compound  case  theory  remark  ΔE of dissociation at 0 K [eV]
formation of the I⁺ fragment ion from gaseous SnClI$_{3}$⁺ by neutral loss of SnClI$_{2}$  -  ωB97M-V//ωB97X-D3(BJ)  not checked against measurements  3.16
gas-phase dissociation Si(nBu)Cl2⁻ → Si(nBu)Cl⁻ + Cl  -  ωB97M-V//ωB97X-D3(BJ)  not checked against measurements  4.82
the gas-phase dissociation TaCl3(NMe2)⁺ → TaCl3 + NMe2⁺  -  ωB97M-V//ωB97X-D3(BJ)  not checked against measurements; a ground state's spin is unsure; spin-contaminated; the ion is taken intact, though it has a lower isomer  6.02
the gas-phase dissociation Si(GeH3)Cl3⁻ → SiCl3 + GeH3⁻  -  ωB97M-V//ωB97X-D3(BJ)  not checked against measurements  2.14
gas-phase dissociation BHMeCl⁻ → BHCl⁻ + CH3  -  ωB97M-V//ωB97X-D3(BJ)  not checked against measurements; the ion is at best metastable  3.54
the gas-phase dissociation W(O)Me2⁺ → W(O)Me⁺ + CH3  -  ωB97M-V//ωB97X-D3(BJ)  not checked against measurements  3.48
the gas-phase dissociation NiCpH⁻ → NiCp + H⁻  -  ωB97M-V//ωB97X-D3(BJ)  not checked against measurements; the double hybrid and the other functionals disagree  3.27
gas-phase dissociation MgCl(OiPr)⁺ → Mg(OiPr)⁺ (rearranged) + Cl  -  ωB97M-V//ωB97X-D3(BJ)  not checked against measurements  2.78
formation of the O⁺ fragment ion from gaseous ClOF⁺ by neutral loss of ClF  -  ωB97M-V//ωB97X-D3(BJ)  not checked against measurements  4.81
the gas-phase dissociation SiCl3(OCH2CF3)⁺ → SiCl2(OCH2CF3)⁺ (rearranged) + Cl  -  ωB97M-V//ωB97X-D3(BJ)  not checked against measurements  0.44
the gas-phase dissociation PO2F⁺ → POF + O⁺  -  ωB97M-V//ωB97X-D3(BJ)  not checked against measurements  5.65
the gas-phase dissociation Sn(NH2)2⁺ → Sn(NH2)⁺ + NH2  -  ωB97M-V//ωB97X-D3(BJ)  not checked against measurements  1.31
gas-phase dissociation Fe(CO)3(CNMe)⁺ → Fe(CO)2(CNMe) + CO⁺  CNMe: methyl isocyanide  ωB97M-V//ωB97X-D3(BJ)  not checked against measurements; the double hybrid and the other functionals disagree; a ground state's spin is unsure  9.38
the gas-phase dissociation InMe(NH3)⁻ (in loosely held pieces) → In(NH3) + CH3⁻  -  ωB97M-V//ωB97X-D3(BJ)  not checked against measurements; the ion is at best metastable; a dipole-bound anion wouldn't show in this basis  2.16
breakup of the loosely bound anionic complex CuCl(OH$_{2}$)⁻ into free Cl⁻ and neutral Cu(OH$_{2}$) in vacuum  -  ωB97M-V//ωB97X-D3(BJ)  not checked against measurements  1.71
gas-phase dissociation iPrOH⁺ → iPr⁺ + OH  parent molecule: isopropanol  ωB97M-V//ωB97X-D3(BJ)  not checked against measurements  1.41